{"compound": "monoclinic ordered CdS0.25Se0.75", "space_group": "Cm, no. 8", "method": "PBEsol", "lowest Γ-point phonon frequency excluding acoustic modes (imaginary reported as negative) [1/cm]": 33.69}
{"compound": "KAuSi2", "space_group": "P4/mmm", "method": "PBEsol", "lowest Γ-point phonon frequency excluding acoustic modes (imaginary reported as negative) [1/cm]": 30.46}
{"compound": "monoclinic Co3CuPt2", "space_group": "P2/m, no. 10", "method": "PBEsol", "lowest Γ-point phonon frequency excluding acoustic modes (imaginary reported as negative) [1/cm]": 73.02}
{"compound": "rhombohedral Ga4InP2Sb3", "space_group": "R3m, no. 160", "system": "at 2 GPa", "method": "PBEsol", "lowest Γ-point phonon frequency excluding acoustic modes (imaginary reported as negative) [1/cm]": 31.80}
{"compound": "orthorhombic GeRu3Si3Zr2", "space_group": "Amm2, no. 38", "method": "MACE-MPA-0 (machine-learned potential)", "lowest Γ-point phonon frequency excluding acoustic modes (imaginary reported as negative) [1/cm]": 68.36}
{"compound": "tetragonal Ga2S4Sb", "space_group": "I4/m, no. 87", "system": "under biaxial strain of +1.6% in the (001) plane", "method": "PBEsol", "lowest Γ-point phonon frequency excluding acoustic modes (imaginary reported as negative) [1/cm]": -33.95}
{"compound": "hexagonal HfMoS2Te2", "space_group": "P-6m2, no. 187", "method": "LDA", "lowest Γ-point phonon frequency excluding acoustic modes (imaginary reported as negative) [1/cm]": 25.59}
{"compound": "Ti3Sn", "space_group": "Pm-3m", "system": "-1.6% biaxial strain in the (001) plane", "method": "r²SCAN", "lowest Γ-point phonon frequency excluding acoustic modes (imaginary reported as negative) [1/cm]": 150.1}
{"compound": "trigonal Ga5InP3Sb3", "space_group": "P3m1, no. 156", "method": "r²SCAN", "lowest Γ-point phonon frequency excluding acoustic modes (imaginary reported as negative) [1/cm]": 28.13}
{"compound": "Li2Bi2O2SSe", "space_group": "P4mm", "method": "r2SCAN+D3(BJ)", "lowest Γ-point phonon frequency excluding acoustic modes (imaginary reported as negative) [1/cm]": 44.41}
{"compound": "trigonal OTi6", "space_group": "P-31m, no. 162", "system": "under biaxial strain of -1% in the (11-20) plane", "method": "GFN1-xTB (tight binding)", "lowest Γ-point phonon frequency excluding acoustic modes (imaginary reported as negative) [1/cm]": 159.9}
{"compound": "In3B2As5", "space_group": "Imm2", "method": "PBEsol", "lowest Γ-point phonon frequency excluding acoustic modes (imaginary reported as negative) [1/cm]": 36.56}
{"compound": "gamma-triphosphorus pentanitride", "system": "at 4 GPa", "method": "PBEsol", "lowest Γ-point phonon frequency excluding acoustic modes (imaginary reported as negative) [1/cm]": 262.9, "orientation-averaged phonon thermal conductivity at 300 K [W/m-K]": 95.49, "average lattice thermal conductivity of the isotopically pure crystal at 300 K [W/m-K]": 95.71}
{"compound": "Ti2PdNi3Al2", "space_group": "P-4m2", "system": "+4.5% shear strain between [001] and [100]", "method": "PET-OMat-S (machine-learned potential)", "lowest Γ-point phonon frequency excluding acoustic modes (imaginary reported as negative) [1/cm]": 74.11}
{"compound": "rhombohedral BrCl2K", "space_group": "R-3m, no. 166", "method": "HSE06", "lowest Γ-point phonon frequency excluding acoustic modes (imaginary reported as negative) [1/cm]": 38.29}
{"compound": "NiCuN", "space_group": "P4/nmm", "system": "at 12 GPa", "method": "CHGNet 0.3.0 (machine-learned potential)", "lowest Γ-point phonon frequency excluding acoustic modes (imaginary reported as negative) [1/cm]": 29.48}
{"compound": "orthorhombic SSiZr3", "space_group": "Cmcm, no. 63", "method": "r²SCAN", "lowest Γ-point phonon frequency excluding acoustic modes (imaginary reported as negative) [1/cm]": 104.4}
{"compound": "In2Te3", "space_group": "P21/m", "system": "on the lattice of Sc2Te3", "method": "SevenNet-0 (machine-learned potential)", "lowest Γ-point phonon frequency excluding acoustic modes (imaginary reported as negative) [1/cm]": 17.42}
{"compound": "orthorhombic GaNb", "space_group": "Cmcm, no. 63", "system": "under biaxial strain of -0.5% in the (010) plane", "method": "SevenNet-0 (machine-learned potential)", "lowest Γ-point phonon frequency excluding acoustic modes (imaginary reported as negative) [1/cm]": 54.22}
{"compound": "monoclinic Ag2Co3Cu", "space_group": "C2/m, no. 12", "method": "PET-OMat-S (machine-learned potential)", "lowest Γ-point phonon frequency excluding acoustic modes (imaginary reported as negative) [1/cm]": 83.80}
{"compound": "1T-hafnium diselenide", "space_group": "P-3m1, no. 164", "system": "at 6 GPa", "method": "rev-vdW-DF2", "lowest Γ-point phonon frequency excluding acoustic modes (imaginary reported as negative) [1/cm]": 113.9}
{"compound": "tetragonal ordered Mo0.5W1.5Nb", "space_group": "P4/mmm, no. 123", "method": "r²SCAN", "lowest Γ-point phonon frequency excluding acoustic modes (imaginary reported as negative) [1/cm]": 88.64}
{"compound": "tetragonal C3NNb4", "space_group": "P4/mmm, no. 123", "method": "PBEsol", "lowest Γ-point phonon frequency excluding acoustic modes (imaginary reported as negative) [1/cm]": 141.7}
{"compound": "tetragonal Ba2O6SbTl", "space_group": "I4/m, no. 87", "method": "PBEsol", "lowest Γ-point phonon frequency excluding acoustic modes (imaginary reported as negative) [1/cm]": 24.04}
{"compound": "Cu2SnTe3", "space_group": "Imm2", "system": "at 3 GPa", "method": "r²SCAN", "lowest Γ-point phonon frequency excluding acoustic modes (imaginary reported as negative) [1/cm]": 43.80}
{"compound": "rhombohedral Bi2CaHfO6", "space_group": "R3, no. 146", "system": "under biaxial strain of -2.4% in the (0001) plane", "method": "HSE06", "lowest Γ-point phonon frequency excluding acoustic modes (imaginary reported as negative) [1/cm]": 75.37}
{"compound": "B2 RhAl", "space_group": "Pm-3m", "system": "-2% uniaxial strain along [110]", "method": "HSE06", "lowest Γ-point phonon frequency excluding acoustic modes (imaginary reported as negative) [1/cm]": 270.4}
{"compound": "tetragonal AlNb2W", "space_group": "P4/mmm, no. 123", "method": "HSE06", "lowest Γ-point phonon frequency excluding acoustic modes (imaginary reported as negative) [1/cm]": 158.8}
{"compound": "triclinic ordered MgAs0.5P3.5", "space_group": "P1, no. 1", "system": "under biaxial strain of +2% in the (001) plane", "method": "r²SCAN", "lowest Γ-point phonon frequency excluding acoustic modes (imaginary reported as negative) [1/cm]": 94.85}
{"compound": "orthorhombic PtTa", "space_group": "Cmcm, no. 63", "system": "under biaxial strain of -3% in the (010) plane", "method": "r²SCAN", "lowest Γ-point phonon frequency excluding acoustic modes (imaginary reported as negative) [1/cm]": 89.07}
{"compound": "hexagonal Hf4InN2Sn", "space_group": "P-6m2, no. 187", "method": "PET-OMat-S (machine-learned potential)", "lowest Γ-point phonon frequency excluding acoustic modes (imaginary reported as negative) [1/cm]": 49.57}
{"compound": "Al2BP3", "space_group": "I-4m2", "method": "PBEsol", "lowest Γ-point phonon frequency excluding acoustic modes (imaginary reported as negative) [1/cm]": 117.5, "orientation-averaged phonon thermal conductivity at 300 K [W/m-K]": 43.43, "basal-plane (⊥ c) lattice thermal conductivity at T = 300 K [W/m-K]": 48.09, "average lattice thermal conductivity of the isotopically pure crystal at 300 K [W/m-K]": 43.75}